Simulation summary

rev-vdW-DF2 predicts that a bilayer of boron phosphide on MoSSe (Se-Mo-S from the bottom) in AbA Cb stacking (sites lettered from the bottom, anions in capitals, strained to a common lattice) (remark: not checked against measurements; sensitive to the choice of valence shells) has an energy relative to AbA Ba stacking of -28.72 meV per unit cell and a distance from the top atomic plane of the lower layer to the bottom atomic plane of the upper layer of 3.244 angstrom.